DFT results

## Na2Ni3O5 in P-1
r²SCAN+U+rVV10 results
highest magnetic moment on any atom: 1.67 Bohr magnetons
magnetization: 0.00 T
E(lowest non-FM order) − E(FM): -44 meV per magnetic atom